Computed values

The reaction O-[C6H15Si]* + MoO2Cl2 → O-MoOCl2(O[C6H15Si])* at a full inhibitor layer of butyl(dimethylamino)dimethylsilane (bound by SiMe2(nBu)(NMe2) + H* → SiC6H15* + C2H7N; 2.1 per nm²) on amorphous SiO2 with 4.1 OH per nm² (1.45 nm² cell, gas at 10 Pa) was studied in transition-state theory on ωB97M-V//r2SCAN+rVV10 (remark: not checked against measurements; one patch of a glass that a learned potential made; the slab has a lower form; with estimated vibrations), where its log k (base 10, k in s⁻¹) for the surface reaction from the adsorbed state at 400 °C equals -1.7.